Calculated properties

F⁻-assisted hydrolysis of the Si–O bond in SiF3-OSiH3 (SiO2 cluster model) in aqueous solution, 3 further explicit waters, etchant at 1 mol/L, associative path
functional: ωB97M-V/C-PCM//B3LYP-D4
remark: this method missed its lab check; in ωB97M-V/SMD it lies below a neighboring minimum, so is no barrier from that side
free energy at 25 °C of the third activated complex (2 hydrogen transfers) with the separated reactants taken as zero: 2.1 kJ mol⁻¹
Gibbs free energy of the fifth transition state (3 H transfers) relative to the separated reactants at 25 °C: 27.0 kJ mol⁻¹

aqueous Ga-P scission with HBr as the etching species (GaCl2(H2O)-PH2 cluster for GaP), 3 further explicit waters, etchant at 1 mol/L, its parts already together, a path on which the metal first binds the new group
functional: PBE0-D3(BJ)/SMD//B3LYP-D4
remark: this method missed its lab check; in ωB97M-V/SMD it lies below a neighboring minimum, so is no barrier from that side; includes the metal's uptake of water; the metal may hold too few waters
ΔG(TS3, Ga–P cleavage) vs. separated reactants at 25 °C: -6.6 kJ mol⁻¹